Simulation summary

sandwich of non-crystalline Al2O3 between TiN(001) slabs (oxygen content raised by 5.2 atoms per nm²), Al atom (bonded to 3 O at 1.72 to 1.77 Å and 1 N at 1.88 Å; bonded to the added N; 2.6 Å into the amorphous Al2O3 from the electrode's outer plane) at interstitial N (1.0 Å outside the electrode's outer plane) in a stack by LAK ΔSCF on r²SCAN geometries (remark: atoms' shifts narrowly missed their lab check; one small model of the interface; the stack has a lower, rebuilt form; includes a wider rearrangement of the stack; atoms move off their sites; the frozen core made Al's shifts 12% off in test molecules) -> Al 2p core-level shift relative to the same atom in the defect-free structure -0.63 eV
platinum (No. 225), freestanding 0.68-nm-thick (111)-oriented thin film, conduction along [10-1] at 300 K, 3 atomic planes thick by r²SCAN on rescaled PBEsol geometries (remark: not checked against measurements) -> ballistic electrical conductance per unit transverse length 16.1 G₀/nm, ballistic conductance normalised to cross-sectional area 1.82 ×10¹⁵ S/m², area-normalized ballistic conductance relative to bulk 0.896, conductivity ratio σ/σ_bulk assuming equal, constant relaxation times 0.730
O-site F in amorphous In-Ga mixed oxide ([In]:[Ga] = 3:1), threefold O site in the pristine host, with Ga at 1.82 Å and In at 2.23 and 2.24 Å by r2SCAN (remark: a learned potential made the glass; not checked against measurements; one site in one model) -> reaction energy for filling the oxygen vacancy with ½F2 (charge state 0 → +1, Fermi level at the CBM, negative if favorable) -4.91 eV, reaction energy for filling the oxygen vacancy with ½F2 (charge state +2 → +1, Fermi level at the CBM, negative if favorable) -4.63 eV
gas-phase dissociation MoCp2F2 → MoCp2F + F by B2GP-PLYP-D3(BJ)//ωB97X-D3(BJ) (remark: not checked against measurements) -> bond cleavage energy at 0 K 4.03 eV
gas-phase dissociative ionization e⁻ + Ti(NH2)(NMe2) → Ti(NH2) + NMe2⁺ + 2 e⁻ by B2GP-PLYP-D3(BJ)//ωB97X-D3(BJ) (remark: not checked against measurements; a structure keeps a stray imaginary mode; a ground state's spin is unsure; the ion is taken intact, though it has a lower isomer) -> thermochemical threshold at 0 K 12.43 eV
bare hexagonal La2O3(0001), surface O atom (bonded to 4 La; 1.0 Å below the adsorbate-free surface's top heavy atom) beside the adsorbed product of the step SiMe3(NMe2) → SiMe3* + NMe2*, coverage 0.83 per nm² by PBEsol ΔSCF on r²SCAN+rVV10 geometries (remark: its lab check passed, but had no case like this; the product may have lower forms; a little less sure, as it converged slowly) -> O 1s binding energy (referenced to the vacuum level of the adsorbate-free surface, calibrated to one measured line) 533.24 eV
the gas-phase ligand exchange Ti(N(CH3)2)4 + SiH2Cl2 → Ti(N(CH3)2)3Cl + SiH2ClN(CH3)2 by ωB97X-D3(BJ) -> d(Ti–Cl) of the new bond in the first product 2.28 angstrom, Mayer bond order of the new Ti-Cl bond in the first product 0.99, q_Ti (Hirshfeld, product 1) 0.45 e, length of the newly formed Si–N bond in the second product 1.70 angstrom, Mayer bond order of the second product's new silicon–nitrogen bond 1.21, Hirshfeld partial charge q(Si) in the second product 0.36 e
reactant complex (RC) of the oxidative addition RhCl3(g) + HI(g) → RhHCl3I(g), singlet state by PBE0-D3(BJ)//ωB97X-D3(BJ) (remark: not checked against measurements; a ground state's spin is unsure) -> ΔH(298 K) relative to separated reactants -56.5 kJ mol⁻¹